Computed values

Task: estimate the PET-OMAD-S (machine-learned potential) result for Li1 Nb1 Os1 Sn1 (space group F-43m, no. 216).
Answer: longitudinal acoustic velocity (polycrystalline average) 4.810 km/s, polycrystalline transverse sound velocity 2.413 km/s and elastic Debye temperature θ<sub>D</sub> 322.4 K

Task: estimate the hybrid DFT (HSE06) result for Co3Pt3Cu (space group Cm) (remark: doubtful: the run may have ended in a false, metastable or unconverged electronic or spin state).
Answer: magnetic moment per atom 1.0 μB per atom

Task: estimate the WC result for Sn1 Ti3 (space group Pm-3m, no. 221).
Answer: Poisson's ratio (Hill) 0.362

Q: What does r²SCAN+rVV10 give for Ag6 Cu3 In2 (space group C2/m, no. 12)?
A: The density of states within about 0.4 eV of the Fermi energy is 0.277 states/eV per atom.

Q: What does OFR2 give for V1 W2 (space group I4/mmm, no. 139) (on the lattice of VMn2)?
A: The density of states within about 0.2 eV of the Fermi energy is 0.394 states/eV per atom and the ⟨v<sub>F</sub>⟩ is 9.321 10⁵ m/s.

Q: What does DFT-PBEsol give for F6 Ni1 V1 (space group R-3, no. 148) (remark: not the ground state)?
A: The calculated band gap is 0.0 eV.

Q: What does MS-PBEl give for Pd1 Ta1 (space group P4/nmm, no. 129) (-1% uniaxial strain along [100])?
A: The volume per atom is 16 A^3/atom.

Q: What does DFT-PBEsol give for In2 Se4 Zn1 (space group P-42m, no. 111) (remark: without LO-TO splitting)?
A: The ω<sub>max</sub>(Γ) is 212 cm^-1.

Task: estimate the DFT (LDA) result for Ba1 O6 Ta4 (space group P4/mmm, no. 123) (remark: doubtful: it includes the strain energy of another functional's geometry).
Answer: E<sub>f</sub> -2.8 eV atom⁻¹

Q: What does hybrid DFT (HSE06) give for Ac2 K1 Os1 Se6 (space group Fm-3m, no. 225) (remark: doubtful: it includes the strain energy of another functional's geometry)?
A: The E<sub>f</sub> is -0.9 eV atom⁻¹.

Q: What does MACE-MPA-0 (machine-learned potential) give for Fe3 Ni4 (space group R3, no. 146)?
A: The bulk elastic modulus is 176 GPa.

Q: What does mTASK give for Ne (space group Fm-3m) (remark: doubtful)?
A: The directional harmonic mean hole mass ⟨1/m<sub>h</sub>*⟩⁻¹ is 7.828 m0.

Task: estimate the PET-OMat-S (machine-learned potential) result for Ag3 Al1 Cu4 (space group Pmm2, no. 25).
Answer: E<sub>f</sub> 0.0 eV atom⁻¹

Q: What does WC give for Pd3Se2 (space group Cmcm)?
A: The density of states within about 0.2 eV of the Fermi energy is 0.596 states/eV per atom.

Q: What does DFT (r2SCAN) give for Al2 Ga1 Ni4 Y1 (space group R-3m, no. 166)?
A: The bulk elastic modulus is 127 GPa.

Q: What does SevenNet-0 (machine-learned potential) give for MgCrFe2B4 (space group Pmmm) (remark: without LO-TO splitting)?
A: The ω<sub>max</sub>(Γ) is 948 cm^-1.

Q: What does PBEsol+DMFT give for MoPt (space group Pmma)?
A: The largest screened d-shell local moment in the paramagnetic phase is 0.082 μ_B, the largest instantaneous d-shell moment m<sub>inst</sub> is 1.755 μ_B and the quasiparticle mass enhancement is 1.084.

Q: What does PET-OMat-S (machine-learned potential) give for Co6 Cr1 Sn1 (space group P4/mmm, no. 123)?
A: The bulk elastic modulus is 158 GPa.

Task: estimate the r²SCAN+D3(BJ) result for CH<sub>3</sub>Cl<sub>3</sub>Sn (space group Pnma, no. 62) (+3.6% shear strain between [001] and [010]).
Answer: mean nearest-neighbour distance 1.685 Å, shortest Sn nearest-neighbour distance 2.116 Å and distance from tin to the furthest atom in its first coordination sphere 2.660 Å

Q: What does PET-MAD-S 1.6 (machine-learned potential) give for Ca1 F1 Li1 Se1 (space group P4/nmm, no. 129) (on the lattice of SrLiSeF)?
A: The C<sub>44</sub> is 9.77 GPa, the Poisson's ratio (Hill) is 0.291, the longitudinal acoustic velocity (polycrystalline average) is 4.246 km/s, the polycrystalline transverse sound velocity is 2.306 km/s and the elastic Debye temperature θ<sub>D</sub> is 286.2 K.

Q: What does DFT (r2SCAN) give for Al5 As5 B2 P2 (space group R3m, no. 160) (+3% biaxial strain in the (0001) plane, other dimensions held)?
A: The directional harmonic mean hole mass ⟨1/m<sub>h</sub>*⟩⁻¹ is 0.257 m0, the energy relative to the unstrained structure is 21.27 meV/atom and the average in-plane stress (tensile positive) is 5.441 GPa.

Q: What does DFT (r2SCAN) give for Co1 Fe6 Ni3 Pd2 (space group P4mm, no. 99)?
A: The density of states within about 0.4 eV of the Fermi energy is 0.674 states/eV per atom, the spin polarization around the Fermi energy is -58.89 % and the highest spin moment of any atom is 3.082 μ_B.

Q: What does r²SCAN-L give for Co1 Mn5 (space group P-62m, no. 189)?
A: The reflectance at 589 nm is 72.83 %, the index of refraction n for 589 nm light is 4.893, the imaginary part of the refractive index at 589 nm is 6.107, the index of refraction n for 193 nm light is 1.028 and the imaginary part of the refractive index at 193 nm is 1.972.

Q: What does DFT (r2SCAN) give for ordered Ga<sub>0.625</sub>Al<sub>0.375</sub>As (space group R3m, no. 160) (R3m order with 12% unlike pairs)?
A: The volume per atom is 23 A^3/atom.